First-principles data

Task: estimate the r2SCAN+rVV10 result for the (1 0 9) facet of Zr2Ta2W3O2 (space group I4/mmm).
Answer: work function Φ 4.45 eV

Q: What does r²SCAN give for the (1 3 1) facet of TaNiB2 (space group Cmcm)?
A: The work function Φ is 4.77 eV.

Q: What does r2SCAN+rVV10 give for the (1 3 1) facet of LaWB4 (space group Cmmm)?
A: The work function Φ is 3.61 eV.

Q: What does PBEsol give for the (10-10) facet of Y2Pt4GaPb (space group P-3m1)?
A: The work function Φ is 3.85 eV.

Task: estimate the r²SCAN result for the (1 1 0) facet of full-Heusler Co2TiSi.
Answer: work function Φ 4.37 eV

Task: estimate the r²SCAN result for the (20-25) surface of Sr2Pd6Si (space group R-3m).
Answer: work function Φ 3.73 eV

Q: What does r²SCAN give for the (103) surface of SrPd2As2 (space group I4/mmm)?
A: The work function Φ is 3.76 eV.

Task: estimate the r2SCAN+rVV10 result for the (10-14) surface of Th2CN (space group R-3m).
Answer: work function Φ 1.91 eV

Q: What does r2SCAN+rVV10 give for the (0001) surface of TlZr2AsSe2 (space group P-3m1)?
A: The work function Φ is 2.76 eV.

Q: What does r²SCAN give for the (1 1 0) facet of Sc4Ir5Ga (space group P4/mmm)?
A: The work function Φ is 4.29 eV.

Q: What does r²SCAN give for the (1 1 4) facet of LiMgCuAl (space group I-4m2)?
A: The work function Φ is 3.51 eV.

Q: What does r²SCAN give for the (001) surface of V3Ni9Cu4 (space group P21/m) (no spin)?
A: The work function Φ is 4.79 eV.

Q: What does PBEsol give for the (310) surface of Ti2Ir3Ga (space group C2/m)?
A: The work function Φ is 4.65 eV.

Q: What does r²SCAN give for the (10-10) surface of ZrWGe4 (space group P6422)?
A: The work function Φ is 4.32 eV.

Task: estimate the r²SCAN result for the (10-12) facet of HgScHf2N2 (space group P63/mmc).
Answer: work function Φ 3.59 eV

Task: estimate the r²SCAN result for the (1 1 1) facet of Pd6Zn2B (space group Fm-3m).
Answer: work function Φ 4.66 eV

Task: estimate the r²SCAN result for the (1 1 0) facet of Y3Ni2RhSb3 (space group Imm2) (spin-restricted).
Answer: work function Φ 3.73 eV

Q: What does r²SCAN give for the (01-11) surface of CoIr2 (space group P-3m1)?
A: The work function Φ is 5.32 eV.

Q: What does r²SCAN give for the (0 1 1) facet of LaNiIr (space group Imma) (spin-restricted)?
A: The work function Φ is 2.94 eV.

Task: estimate the r²SCAN result for the (10-12) facet of LaCuSi (space group P63/mmc).
Answer: work function Φ 3.34 eV

Q: What does r²SCAN give for the (10-11) facet of Zr2Co3Al (space group P63/mmc)?
A: The work function Φ is 3.55 eV.

Task: estimate the r²SCAN result for the (0 1 0) facet of MgCuGa2 (space group Cmcm).
Answer: work function Φ 3.78 eV

Q: What does r²SCAN give for the (1 1 1) facet of Fe6Ga2N (space group Fm-3m)?
A: The work function Φ is 4.95 eV.

Task: estimate the r²SCAN result for the (01-15) surface of Ba2Cu2Te (space group R-3m).
Answer: work function Φ 2.66 eV